DFT results

Q: What does r²SCAN+rVV10 give for strontium substituting for calcium in calcium nickel silicide CaNi3Si2 [P6/mmm, hexagonal] (1/6 substitution)?
A: The density of states within about 0.4 eV of the Fermi level is 0.524 states/eV per atom.

Task: estimate the r²SCAN+SOC result for Au6Ge5In2Sn3Sr4 [Fmm2, orthorhombic].
Answer: density of states within about 0.4 eV of the Fermi level 0.265 states/eV per atom

Q: What does HSE06 give for a neutral Mn-on-Rh antisite in TaMnIrRh [I-4m2] (32-atom cell)?
A: The density of states within about 0.4 eV of the Fermi level is 0.396 states/eV per atom, the spin polarisation near the Fermi level is -2.13 %, the net spin moment of the cell is 3.568 μB and the largest spin moment on one atom is 4.194 μB.

Q: What does mBEEF give for cobalt substituting for nickel (next to 2 In, 6 Ni and 3 Sb) in nickel indium tin antimonide Ni6In2SnSb [P-6m2, hexagonal] (1/24 substitution)?
A: The density of states within about 0.4 eV of the Fermi level is 0.608 states/eV per atom.

Task: estimate the PBEsol result for a neutral tin monovacancy (site 2 of 4) in intermetallic AuCu7Sn8 [P-3m1, trigonal] (cell size N_atoms = 48).
Answer: density of states within about 0.4 eV of the Fermi level 0.343 states/eV per atom

Task: estimate the r2SCAN result for scandium substituting for zirconium in intermetallic ZrTiPd [P4/nmm, tetragonal] (1/8 substitution).
Answer: density of states within about 0.4 eV of the Fermi level 0.787 states/eV per atom

Q: What does PBEsol give for hafnium substituting for titanium in intermetallic Ti2TaCo3 [P4/mmm, tetragonal] (1/8 substitution)?
A: The density of states within about 0.4 eV of the Fermi level is 1.051 states/eV per atom.

Task: estimate the r²SCAN+rVV10 result for a neutral tungsten monovacancy in tantalum tungsten selenide TaWSe4 [Pmma, orthorhombic] (cell size N_atoms = 24) (remark: doubtful: the cells may differ in a second way, such as a distortion that only some of them made, so their differences needn't come from the stated change).
Answer: density of states within about 0.4 eV of the Fermi level 0.360 states/eV per atom